1. O adatom on clean Ru(0001), surface coverage 0.99 /nm²: RPBE shortest adsorbate–surface O–Ru distance 2.01 Å
2. hexafluoroacetylacetone (enol) adsorbed on bare RuO2(110), molecular adsorbate, areal density 0.85 nm⁻²: vdW-DF2 (remark: at best metastable, as a reacted form is lower in r2SCAN+rVV10) shortest adsorbate–surface O–Ru distance 2.04 Å